Computed values

Compound  Space group  System  Theory  Remark  Result
Cs₂Hg₂S₃  C2/m  -  r2SCAN  -  atomic volume 32.4 A^3/atom
CsK₂Cl₃  P3̄m1  -  HSE06  -  bulk modulus K 15 GPa
HgMn₃Se₃Te  P3m1  magnetic moments reversed on every other (112̄0) plane  PBEsol  -  total magnetic moment per atom 0.00 Bohr magnetons per atom
Pd₆BBi₂  Fm3̄m  -  LAK  -  density of states within about 0.2 eV of the Fermi energy 0.431 states/eV per atom
W₂MoSe₆  P6̄m2  (0001)-plane biaxial strain: -1.5%  rev-vdW-DF2  -  ΔE vs. the undeformed cell 6.770 meV atom⁻¹; average in-plane stress (tensile positive) -3.402 GPa
FeNiSe  P3̄m1  -  LDA  -  total magnetic moment per atom 0.96 Bohr magnetons per atom
MgTl₂HfTe₄  P4/nbm  -  vdW-DF2  -  atomic volume 38.5 A^3/atom
C₄H₁₀N₂S₄  P2₁/c  +1.5% shear deformation between [010] and [001]  DD-RSH-CAM  -  computed bandgap energy 2.53 eV
TiTaRe₂Mo₂  Imm2  -  MS-PBEl  -  density of states within about 0.2 eV of the Fermi energy 1.084 states/eV per atom
elemental nitrogen  P2₁  2 GPa  r2SCAN+D3(BJ)  doubtful  lattice parameter a 3.285 Å; lattice parameter c 3.401 Å; mean distance to the closest neighbouring atom 1.106 Å
InAlAsSb  P21/m  on the lattice of InAlPSb  LDA  -  density of states within about 0.2 eV of the Fermi energy 0.357 states/eV per atom
MgCd₂Zn₂O₅  I4̄m2  (001)-plane biaxial strain: -0.8%  r2SCAN  -  strong-absorption edge at α = 10 × 10⁴ cm⁻¹ 2.592 eV; power reflection coefficient at 589 nm 13.04 %; real refractive index (589 nm) 2.048; extinction coefficient κ (λ = 589 nm) 0.361; real refractive index (193 nm) 1.924; extinction coefficient κ (λ = 193 nm) 0.569